triclinic HgZnCdSSe₂ (P1, triclinic)
functional: Stillinger-Weber (force field)
bulk modulus: 62 GPa

triclinic CaMg₃Nb₂N₆ (P1, triclinic)
functional: SevenNet-0 (machine-learned potential)
bulk modulus: 130 GPa

LuSc3C2F4 (Cm)
functional: PET-MAD-S 1.6+D3(BJ) (machine-learned potential)
remark: doubtful: it relaxed to a cell whose proportions differ from the given one's by over 8%
bulk modulus: 89 GPa

hexagonal Y₃RhAl₃Sn₂ (P6̄2m, hexagonal)
functional: GGA-PBEsol
bulk modulus: 89 GPa